Calculated properties

Q: What does DFT (r2SCAN) give for Mg$_{2}$ZnS$_{2}$Te (No. 156)?
A: The cell volume per atom is 19.8 Å3/atom.

Task: estimate the r²SCAN+D3(BJ) result for Ag$_{3}$Cd$_{2}$AsO$_{6}$ (No. 12).
Answer: formation energy -0.93 eV atom⁻¹

Q: What does hybrid DFT (HSE06) give for SnNS$_{3}$ (No. 148)?
A: The calculated band gap is 0.00 eV.

Q: What does SevenNet-0 (machine-learned potential) give for TaNbW$_{2}$ (No. 47)?
A: The cell volume per atom is 17.1 Å3/atom.

Task: estimate the optB88-vdW result for TaMo$_{3}$ (No. 71) (uniaxial strain ∥ [001]: +2%).
Answer: calculated band gap 0.00 eV

Q: What does DFT-PBEsol give for Fe$_{2}$Pb (No. 164)?
A: The cell volume per atom is 15.1 Å3/atom.

Q: What does DFT-PBEsol give for Sr$_{2}$ZrTiO$_{6}$ (No. 123)?
A: The calculated min. direct gap is 2.092 eV.

Task: estimate the rev-vdW-DF2 result for TiSnPtS6 (R3).
Answer: m$_{e}$* 1.14 m_e

Task: estimate the HSE06+D3 result for carbon bisulfide (CS$_{2}$) (No. 136) (at 4 GPa).
Answer: calculated min. direct gap 3.259 eV

Q: What does DFT (r2SCAN) give for Ru$_{2}$Ni (No. 63)?
A: The θ$_{D}$ from elastic constants is 506.8 K.

Q: What does PET-OMat-S (machine-learned potential) give for TaPtS$_{2}$Se$_{2}$ (No. 6) (remark: doubtful: it includes the strain energy of another functional's geometry)?
A: The formation energy is -0.56 eV atom⁻¹.

Q: What does hybrid DFT (HSE06) give for Mn$_{5}$Pt$_{4}$Au (No. 123) (FM)?
A: The net spin moment is 2.33 μB/atom.

Task: estimate the DFT (r2SCAN) result for PtCo$_{2}$GeSi$_{2}$ (No. 38).
Answer: average DOS within approximately ±0.2 eV of the Fermi level 0.520 states/eV per atom

Task: estimate the DFT-PBEsol result for RuIr$_{3}$ (No. 221) (in the unit cell of FeIr$_{3}$) (remark: doubtful).
Answer: average band velocity magnitude at E$_{F}$ 7.146 10⁵ m/s

Q: What does WC give for CaSbNO$_{2}$ (No. 140)?
A: The calculated band gap is 0.00 eV.

Task: estimate the DFT (r2SCAN) result for FePd2Al3 (P4/mmm).
Answer: cell volume per atom 13.2 Å3/atom